DFT results

1. trigonal Mg3S2Te (P3m1): DFT (PBE) calculated smallest direct gap 1.315 eV
2. monoclinic TiZr2GeO8 (Cm), biaxial ε_∥ = +2%, (100) plane: PBE0 calculated smallest direct gap 5.807 eV
3. rhombohedral ordered Ge0.125Si0.875C (R3m), biaxial ε_∥ = -0.8%, (0001) plane: r2SCAN meta-GGA calculated smallest direct gap 3.187 eV
4. 1T-SnSe2 (P-3m1): PBE+D3 calculated smallest direct gap 0.969 eV; vs measured: smallest direct gap = 1.97 eV (CdI2 type, single crystal, 77 K, allowed direct transitions, optical absorption edge)